{"formula": "bare (110)-oriented molybdenum surface", "case": "surface Mo atom (bonded to 10 Mo, and to C of the adsorbate; level with the adsorbate-free surface's top heavy atom; one of 2 alike) beside the adsorbed product of the step Et* → CH2=CH2* + H* (earlier: Et is adsorbed alone), coverage 0.89 per nm²", "xc": "PBEsol ΔSCF on r²SCAN+rVV10 geometries", "remark": "the product may have lower forms", "core-level Mo 3d5/2 binding energy (from the Fermi level, calibrated to one measured line) [eV]": 227.78, "core-level Mo 3d5/2 binding-energy shift (relative to the substrate's own line) [eV]": -0.12}
{"formula": "(0001)-oriented β-Si3N4 with surface concentrations of 6.0 × 10¹⁴ NH2/cm² and 6.0 × 10¹⁴ NH/cm²", "case": "Mo atom (in F5Mo; bonded to 5 F, and to N of the surface) of the adsorbed product of the step N-H* + MoF6 → N-MoF5* + HF, coverage 0.67 per nm²", "xc": "HSE06 ΔSCF on r²SCAN+rVV10 geometries", "remark": "its lab check passed, but had no case like this; its calibration, in a metal, may not carry over; the product may have lower forms; less sure, as electrons probably drifted into a level that the hole pulls down; functionals disagree widely; less sure for a transition metal in a compound", "core-level Mo 3d5/2 binding energy (from the vacuum level of the adsorbate-free surface, calibrated to one measured line) [eV]": 237.33}